Calculated properties

Calculations on Co5Ir (P4/mmm) (-1.5% biaxial strain in the (001) plane, other dimensions held) with DFT-PBEsol yield a total magnetic moment per atom of 1.2 Bohr magnetons per atom. With GAM, we obtain for MnFe4Co4Ni (No. 99) (uniaxial [110] strain of +1.5%) a total magnetic moment per atom of 2.1 Bohr magnetons per atom. With DFT-PBEsol, we obtain for V3Zn (No. 221) (in the V3Ag lattice) a total magnetic moment per atom of 0.2 Bohr magnetons per atom. With DFT (r2SCAN), we obtain for Mo2Ir3Co3 (No. 6) a total magnetic moment per atom of 0.4 Bohr magnetons per atom. Calculations on V2TiWS8 (No. 25) with DFT (LDA) yield a total magnetic moment per atom of 0.1 Bohr magnetons per atom. Calculations on Cr2HfZr2S8 (No. 12) with OFR2 yield a total magnetic moment per atom of 0.5 Bohr magnetons per atom. Calculations on monoclinic double perovskite Sr2CrSbO6 (No. 12) (up-up-down spin configuration) with hybrid DFT (HSE06) yield a total magnetic moment per atom of 0.1 Bohr magnetons per atom. With optPBE-vdW, we obtain for CoNi2Pd2 (No. 139) a total magnetic moment per atom of 0.7 Bohr magnetons per atom. Calculations on MnRh5Cu2 (No. 139) (-0.8% (100) biaxial strain) with HSEsol yield a total magnetic moment per atom of 0.4 Bohr magnetons per atom. With DFT-PBEsol, we obtain for LiOsCl6 (No. 148) a total magnetic moment per atom of 0.4 Bohr magnetons per atom. With PBEsol+SOC, we obtain for LaRuSbO6 (No. 149) a total magnetic moment per atom of 0.2 Bohr magnetons per atom. Calculations on D019 Fe3Ga with DFT-PBEsol yield a total magnetic moment per atom of 1.6 Bohr magnetons per atom. With hybrid DFT (HSE06), we obtain for KV2S2O (P4/mmm) a total magnetic moment per atom of 0.0 Bohr magnetons per atom. Calculations on MoO2 (No. 205) (+2.4% shear, axes [001] and [110]) with DFT-PBEsol yield a total magnetic moment per atom of 0.6 Bohr magnetons per atom. With r2SCAN+rVV10, we obtain for Ti2NbMoSe8 (Cm) (+1.5% biaxial strain in the (100) plane, other dimensions held) a total magnetic moment per atom of 0.2 Bohr magnetons per atom. With DFT-PBEsol, we obtain for MnFe3PtNi (No. 25) (at p = 2.5 GPa) (remark: doubtful) a total magnetic moment per atom of 0.9 Bohr magnetons per atom.